First-principles data

- YFBr2, neutral vacancy on the Br sublattice in a sheet, supercell size: 36 atoms: DFT-r2SCAN (remark: doubtful) conduction band minimum below the vacuum level 3.5 eV
- Mg2SnO4 (Cmc21): rigid-ion Morse (force field) volume 11 Å3/atom
- orthorhombic TaRhP (010) surface (Pnma), 3.7-Å-thick slab: DFT-HSE06 (remark: doubtful: it includes the strain energy of another functional's geometry) E_surf 2.2 J m-2
- tetragonal Y5RuIr4 (110) surface (P4/mmm), 4.8-Å-thick slab: DFT-r2SCAN E_surf 1.4 J m-2
- tetragonal Cs2NbSBr5 (I4mm), Bi-for-S substitution, sublattice concentration 1/4: DFT-r2SCAN cell spin magnetic moment 1 Bohr magnetons, largest atomic spin magnetic moment 0.530 Bohr magnetons
- tetragonal Ni4InSn6 (001) surface (I-42m), 9.4-Å-thick slab: DFT-HSE06 work function φ 4.5 eV
- trigonal ScInN2 (P3m1), Ge-for-Sc substitution (site 1 of 3), sublattice concentration 1/9: LAK (remark: doubtful) cell spin magnetic moment 0.125 Bohr magnetons, largest atomic spin magnetic moment 0.033 Bohr magnetons
- hexagonal Cu2Si (10-10) surface (P-62m), 4.0-Å-thick slab: PET-MAD-S 1.6 (machine-learned potential) E_surf 1.3 J m-2